Within r²SCAN, Be8 Co1 Ti3 [#160] is found to have a ΔHf of -0.3 eV per atom.